Calculated properties

| compound | symmetry | system | functional | remark | result |
|---|---|---|---|---|---|
| ordered Ta1.5Nb2.5Pt | Amm2, No. 38 | +2.4% shear strain between [010] and [100] | DFT (PBEsol) | without LO-TO splitting | ω_max(Γ) 234 1/cm |
| ZrMoSi2 | P21/m, No. 11 | - | PET-OMat-S (machine-learned potential) | doubtful: it relaxed to a cell whose proportions differ from the given one's by over 8% | G_Hill 95.91 GPa; Young's modulus E in the Hill approximation 242.3 GPa; Poisson's ratio (Voigt–Reuss–Hill average) 0.263; longitudinal sound velocity v_l (polycrystalline) 6.846 km s⁻¹; S-wave velocity of the polycrystalline material 3.881 km s⁻¹; elastic-constant Debye temperature T_D 511.3 K |